| compound | space group | case | functional | largest local spin magnetic moment μ_spin [Bohr magnetons] |
|---|---|---|---|---|
| GdYN2 | P-6m2 | at 5 GPa | revPBE | 6.889 |